| crystal | symmetry | theory | result |
|---|---|---|---|
| CaRu2Zn2B | No. 123 | r²SCAN | nearest neighbours (Ru–B) 2.09 Å; nearest neighbours (Zn–Zn) 2.52 Å; nearest neighbours (Ca–B) 2.70 Å |
| RbMgPuTe3 | No. 11 | r2SCAN+rVV10 | electron effective mass 9.40 m_e |